Calculated properties

Q: What does DFT (PBEsol) give for ZrTiSi4 [F222] (+1% uniaxial strain along [001])?
A: The computed band gap is 0.0 eV.

Task: estimate the DFT (PBE) result for ZrTiO4 [Pmc2_1, orthorhombic].
Answer: volume 11 Å³ per atom

Q: What does TPSS give for K3Cl2Br [I4/mmm, tetragonal]?
A: The computed smallest direct gap is 5.267 eV.

Q: What does DFT-LDA give for Zn2SSe [P3m1, trigonal] (-1.5% (0001) biaxial strain) (remark: without LO-TO splitting)?
A: The top optical phonon is 319 cm⁻¹.

Q: What does LAK give for WMo [Cmmm, orthorhombic] (+1.5% axial strain in the [001] direction)?
A: The density of states within about 0.2 eV of the Fermi level is 0.442 states/eV per atom, the mean Fermi velocity is 8.225 10⁵ m/s and the uniaxial stress, positive in tension is 5.189 GPa.

Q: What does HSE06@PBE give for Al3InP4 [P-43m, cubic]?
A: The computed band gap is 2.4 eV.

Task: estimate the HSE06@PBE result for AlB7N8 [P-6m2] (at 6 GPa).
Answer: computed band gap 3.4 eV

Q: What does mBJ give for Na2AlInSi4O12 [C2, monoclinic] (-1.2% (001) biaxial strain)?
A: The mean electron mass is 0.53 electron masses.

Q: What does DFT (PBE) give for Ge2STe [Pm, monoclinic] (+0.8% (001) biaxial strain)?
A: The longest distance from Ge to its first shell of neighbours is 2.551 Å and the strain normal to the (001) plane is -0.034 %.

Q: What does DFT-LDA give for GeSi5N8 [Pm, monoclinic] (+0.8% (010) biaxial strain)?
A: The lattice constant a is 7.701 Å, the lattice constant b is 2.915 Å, the lattice constant c is 7.724 Å, the density is 3.588 g/cm³, the mean distance to the nearest neighbour is 1.741 Å and the shortest distance from Ge to its first shell of neighbours is 1.796 Å.

Q: What does SevenNet-0 (machine-learned potential) give for Ca2PbBr6 [P-3m1]?
A: The elastic constant C44 is 17.93 GPa.

Q: What does WC give for WZ InP (+1% (0001) biaxial strain)?
A: The energy relative to the unstrained cell is 2.179 meV/atom and the mean in-plane stress, positive in tension is 1.340 GPa.